With GGA-PBEsol, we obtain for CsKRbIrH6 [F-43m] a low-frequency dielectric constant of 9.
With HSE, we obtain for η-Ti3N2 (at 4.5 GPa) a calculated bandgap of 0.0 eV.
Calculations on ordered Zr2As0.75P0.25 [I4mm] with GGA-PBEsol yield an incompressibility of 138 GPa.
With PET-OMat-S (machine-learned potential), we obtain for Zr4SiC2S [P-6m2] a formation enthalpy of -1.1 eV atom⁻¹.